Simulation summary

amorphous ZrSiO$_{4}$ with one added Cu atom, defect charge +1, E$_{F}$ at mid-gap, mean over cells (lowest-energy site in each) by HSE06 on r2SCAN geometries (remark: not checked against measurements; a learned potential made the glass) => solution energy relative to a free Cu atom -3.12 eV
Cl substituting for Si at the Σ3 (112)[1-10] symmetric tilt grain boundary in fluorite CoSi2, one solute atom per 1.04 nm² by r2SCAN (remark: not checked against measurements; the fracture surfaces are metastable) => Rice-Wang change in work of separation per solute atom, solute left in its as-cleaved position (negative if embrittling) -2.56 eV, ΔW$_{sep}$ (solute at its as-cleaved surface site) -0.40 J m⁻², FS segregation energy of the solute from a substitutional site in bulk CoSi$_{2}$, solute remaining at the site exposed by cleavage (negative = bound) -3.74 eV
C$_{2}$H$_{5}$* + O* → CH$_{3}$CH* + OH* on Ir(111) by rev-vdW-DF2 => stretched C-H bond length in the TS geometry (bond breaking) 1.36 Å, forming H-O bond distance at the TS 1.24 Å, magnitude of the TS imaginary frequency with the slab atoms held fixed 1481 cm^-1, total net Bader charge of the adsorbed species in the TS geometry -0.60 e, zero-point energy contribution to the forward activation barrier -0.17 eV
gas-phase dissociative electron attachment e⁻ + InEtCl2 → InCl2 + C2H5⁻ by B2GP-PLYP-D3(BJ)//ωB97X-D3(BJ) (remark: not checked against measurements) => thermochemical reaction threshold ΔE(0 K) 2.79 eV
gaseous SiMeF3, name: trifluoro(methyl)silane by r2SCAN-D4//ωB97X-D3(BJ) (remark: this method's mean absolute error is over its lab check's limit; the ion is at best metastable) => adiabatic electron affinity (AEA) -0.79 eV
one Au atom on free-standing monolayer 1H-MoS2 with one S vacancy in the upper face, at 4% biaxial tension by r2SCAN+rVV10 (remark: this method missed its lab check) => E$_{bind}$ at the most favourable binding site, free-atom reference, positive when bound 3.84 eV, E$_{TS}$ − E$_{free}$ atom for penetration through the sheet 0.35 eV, formation energy at the most stable site, referenced to bulk Au -0.02 eV, transition-state energy for passing through the sheet, relative to bulk Au 4.16 eV, relative energy of the deepest site (zero: adatom on pristine sheet) -2.77 eV, E$_{TS}$ for penetration vs. adatom on the pristine sheet 1.42 eV
Rh in Fm-3m, Y on Rh's site at the intrinsic stacking fault on (111) by PBEsol on r2SCAN geometries (remark: not checked against measurements) => segregation energy at the site closest to the fault plane (negative = bound) -0.228 eV
TiAl$_{3}$ in I4/mmm, titanium antisite on the aluminum site, D0_22 structure, Wyckoff multiplicity 4, site symmetry -4m2 by r2SCAN => relaxation volume V$_{rel}$ calculated with a supercell of 108 lattice sites 3.8 Å^3, Q$_{Bader}$(Ti), antisite 0.82 e